{"formula": "MgSnF4", "sg": "Cmc21", "xc": "r2SCAN", "number of 5s electrons per tin atom in filled states": 1.8, "occupied Sn 5s band center relative to the valence band maximum [eV]": -2.65, "number of 5p electrons per tin atom in filled states": 0.8, "occupied Sn 5p band center relative to the valence band maximum [eV]": -3.22, "number of 2p electrons per fluorine atom in filled states": 5.7, "occupied F 2p band center relative to the valence band maximum [eV]": -3.54}